DFT results

TiFeAl5 (space group P4/mmm) / DFT-r2SCAN / σ_abs/V for a small spherical nanoparticle in water at λ = 400–700 nm: 14 μm²/μm³ / σ_abs/V for a small spherical nanoparticle in water at λ = 700–1350 nm: 5.1 μm²/μm³
HfZrCu (space group P4/mmm) / DFT-r2SCAN / σ_abs/V for a small spherical nanoparticle in water at λ = 400–700 nm: 13 μm²/μm³ / σ_abs/V for a small spherical nanoparticle in water at λ = 700–1350 nm: 4.8 μm²/μm³
Ca4AuGa (space group C2/c) / DFT-r2SCAN / σ_abs/V for a small spherical nanoparticle in water at λ = 400–700 nm: 49 μm²/μm³ / σ_abs/V for a small spherical nanoparticle in water at λ = 700–1350 nm: 6.3 μm²/μm³
ScPd2Al3 (space group P6/mmm) / DFT-r2SCAN / σ_abs/V for a small spherical nanoparticle in water at λ = 400–700 nm: 17 μm²/μm³ / σ_abs/V for a small spherical nanoparticle in water at λ = 700–1350 nm: 8.3 μm²/μm³
HfRhZnAl (space group F-43m) / DFT-r2SCAN / σ_abs/V for a small spherical nanoparticle in water at λ = 400–700 nm: 12 μm²/μm³ / σ_abs/V for a small spherical nanoparticle in water at λ = 700–1350 nm: 2.4 μm²/μm³
Y4ZrSb5 (space group I4/m) / r2SCAN+rVV10 / σ_abs/V for a small spherical nanoparticle in water at λ = 400–700 nm: 13 μm²/μm³ / σ_abs/V for a small spherical nanoparticle in water at λ = 700–1350 nm: 5.9 μm²/μm³
SrCa2Zn6 (space group P6/mmm) / DFT-r2SCAN / σ_abs/V for a small spherical nanoparticle in water at λ = 400–700 nm: 42 μm²/μm³ / σ_abs/V for a small spherical nanoparticle in water at λ = 700–1350 nm: 3.8 μm²/μm³
CaPt2GeSi (space group P4/nmm) / DFT-r2SCAN / σ_abs/V for a small spherical nanoparticle in water at λ = 400–700 nm: 28 μm²/μm³ / σ_abs/V for a small spherical nanoparticle in water at λ = 700–1350 nm: 5.0 μm²/μm³
NaCaNi (space group P-3m1) / DFT-r2SCAN / σ_abs/V for a small spherical nanoparticle in water at λ = 400–700 nm: 43 μm²/μm³ / σ_abs/V for a small spherical nanoparticle in water at λ = 700–1350 nm: 9.6 μm²/μm³
CaEu2AsCl3 (space group P4/mmm) / r2SCAN+rVV10 / σ_abs/V for a small spherical nanoparticle in water at λ = 400–700 nm: 8.7 μm²/μm³ / σ_abs/V for a small spherical nanoparticle in water at λ = 700–1350 nm: 4.3 μm²/μm³
Pt4GaSn (space group P4/mmm) / DFT-r2SCAN / σ_abs/V for a small spherical nanoparticle in water at λ = 400–700 nm: 21 μm²/μm³ / σ_abs/V for a small spherical nanoparticle in water at λ = 700–1350 nm: 5.2 μm²/μm³
Ba2CaSn2 (space group C2/m) / DFT-r2SCAN / σ_abs/V for a small spherical nanoparticle in water at λ = 400–700 nm: 15 μm²/μm³ / σ_abs/V for a small spherical nanoparticle in water at λ = 700–1350 nm: 3.2 μm²/μm³